First-principles data

rhombohedral Sb2Te3, tantalum dopant on an antimony site / HSE06 / distance from the Ta atom to its nearest neighbour, Te (charge +2) 2.79 Å / displacement of the Ta atom from the lattice site (charge +2) 0.22 Å / distance from the Ta atom to its nearest neighbour, Te (charge +1) 2.80 Å / displacement of the Ta atom from the lattice site (charge +1) 0.20 Å / distance from the Ta atom to its nearest neighbour, Te (charge 0) 2.81 Å / displacement of the Ta atom from the lattice site (charge 0) 0.19 Å